- HfZrTiN2 (Cm): SOGGA density of states within about 0.2 eV of the Fermi energy 0.441 states/eV per atom
- Ge2Ga2S5 (P-3m1), -3.6% biaxial strain in the (0001) plane, other dimensions held: LDA density of states within about 0.2 eV of the Fermi energy 0.182 states/eV per atom, strain energy 29.77 meV/atom, mean biaxial stress (tension positive) -7.355 GPa
- orthorhombic WTe3 (Cmcm), +3.6% shear deformation between [001] and [100]: BEEF-vdW density of states within about 0.2 eV of the Fermi energy 0.407 states/eV per atom, strain energy 5.719 meV/atom, shear component of the stress tensor 1.878 GPa
- CoGe (P63/mmc), started as P63/mmc: HSE12s density of states within about 0.2 eV of the Fermi energy 0.290 states/eV per atom, mean Fermi speed 8.027 10⁵ m/s